Within r²SCAN+rVV10 shifted to the HSE06 gap, La$_2$SiCl$_2$ (P$\bar{3}$m1, #164) is found to have a calculated absorption onset energy minus bandgap of 0.21 eV, a photon energy at which the direct absorption coefficient reaches 10 μm⁻¹ of 1.10 eV, an α$_{direct}$ at λ = 589 nm of 36 per μm and an ideal solar conversion efficiency of a 0.5 micron thick PV cell without phonon-assisted absorption of 19.8 %.